We ran DFT-r2SCAN on CaMg2S3 (No. 164) and found that its bulk/shear modulus ratio is 1.49, its longitudinal elastic wave velocity (vl) is 7.22 km/s, its shear wave velocity is 4.30 km/s, its Debye velocity is 4.76 km/s, its Debye temperature TD is 527 K and its lower limit of lattice thermal conductivity is 1.2 W m⁻¹ K⁻¹.